DFT results

When GaN (space group P6₃mc) (wurtzite, uniaxial tension along [0001], all other stress components relaxed) is calculated with r²SCAN, the distance between the Ga-N neighbours that the load stretches most (at 12.5% tensile strain) is 2.187 Å, the distance between the Ga-N neighbours that the load stretches most (at 13.4% tensile strain) is 2.218 Å, the distance between the Ga-N neighbours that the load stretches most (at 15% tensile strain) is 2.292 Å and the distance between the Ga-N neighbours that the load stretches most (at 17.5% tensile strain) is 2.449 Å.